First-principles data

bare (100) face of TiN, surface Ti atom (bonded to 5 N, and to F of the adsorbate; 0.1 Å above the adsorbate-free surface's top heavy atom; one of 3 alike) beside reacted NF3 (split into N (on N and Ti) and 3 × F (on Ti)), coverage = 0.86/nm2
functional: r2SCAN+rVV10
remark: other products may be lower
shortest bond length Ti-N: 2.06 Å
longest bond length Ti-N: 2.29 Å
bond length Ti-F (to the adsorbate): 1.80 Å